DFT results

Q: What does r²SCAN give for D022 TaPd3 in I4/mmm?
A: The calculated band gap with spin-orbit coupling is 0.00 eV.